Calculated properties

DFT-LDA gives wurtzite GaN with Ca on 25% of the cation sites and Ta on 12.5% of the cation sites (stress-free, one quasi-random Ga30Ca12Ta6N48 cell) (remark: not checked against measurements; functionals disagree widely) a squared thickness-mode coupling factor k_t² of 1.6 %.

r²SCAN gives wurtzite AlN with Zn on 8.33% of the cation sites and Zr on 8.33% of the cation sites ((0001) film at +2% biaxial strain, one quasi-random Al40Zn4Zr4N48 cell) (remark: the same calculation in r2SCAN+rVV10 missed its lab check) a squared thickness-mode coupling factor k_t² of 13.6 %.

DFT-LDA predicts that Mg/Sn co-substituted wurtzite GaN with cation-site fractions of 4.17% Mg and 4.17% Sn (stress-free, one quasi-random Ga44Mg2Sn2N48 cell) (remark: not checked against measurements) has a squared thickness-mode coupling factor k_t² of 2.1 %.

GGA-PBEsol predicts that Sb-doped wurtzite AlN with Sb on 16.7% of cation sites (stress-free, one quasi-random Al40Sb8N48 cell) (remark: the same calculation in r2SCAN+rVV10 missed its lab check; the gap is narrow, which makes responses unsure) has a squared thickness-mode coupling factor k_t² of 1.6 %.

r²SCAN+rVV10 gives wurtzite GaN with In on 33.3% of the cation sites (stress-free, one quasi-random Ga32In16N48 cell) (remark: not checked against measurements) a squared thickness-mode coupling factor k_t² of 2.7 %.

r²SCAN predicts that Zn/Ti co-substituted wurtzite AlN with cation-site fractions of 4.17% Zn and 4.17% Ti (stress-free, one quasi-random Al44Zn2Ti2N48 cell) (remark: the same calculation in r2SCAN+rVV10 missed its lab check) has a squared thickness-mode coupling factor k_t² of 6.6 %.

GGA-PBEsol gives wurtzite AlN with Zn on 6.25% of the cation sites and W on 2.08% of the cation sites (stress-free, one quasi-random Al44Zn3WN48 cell) (remark: the same calculation in r2SCAN+rVV10 missed its lab check) a squared thickness-mode coupling factor k_t² of 7.9 %.

HSE predicts that wurtzite AlN with Zn on 12.5% of the cation sites and Ge on 12.5% of the cation sites (stress-free, one quasi-random Al36Zn6Ge6N48 cell) (remark: the same calculation in r2SCAN+rVV10 missed its lab check) has a squared thickness-mode coupling factor k_t² of 4.5 %.

DFT-LDA predicts that Y-doped wurtzite Al0.83Sc0.17N with Y on 4.17% of cation sites (stress-free, one quasi-random Al38Sc8Y2N48 cell) (remark: the same calculation in r2SCAN+rVV10 missed its lab check) has a squared thickness-mode coupling factor k_t² of 14.8 %.

r²SCAN+rVV10 predicts that Mg/Nb co-substituted wurtzite GaN with cation-site fractions of 33.3% Mg and 16.7% Nb (stress-free, one quasi-random Ga24Mg16Nb8N48 cell) (remark: not checked against measurements) has a squared thickness-mode coupling factor k_t² of 11.8 %.

HSE gives Sr/Si co-substituted wurtzite AlN with cation-site fractions of 8.33% Sr and 8.33% Si (stress-free, one quasi-random Al40Sr4Si4N48 cell) (remark: the same calculation in r2SCAN+rVV10 missed its lab check) a squared thickness-mode coupling factor k_t² of 4.8 %.

r²SCAN predicts that wurtzite GaN:Sc with 41.7% cation substitution and Sc columns running along the c axis (stress-free, Ga28Sc20N48 cell) (remark: not checked against measurements) has a squared thickness-mode coupling factor k_t² of 11.7 %.